Calculated properties

cubic perovskite SrFeO3 (Pm-3m, #221) was studied in DFT (r2SCAN), where its average spin moment per Fe atom including induced moments equals 3.93 μ_B.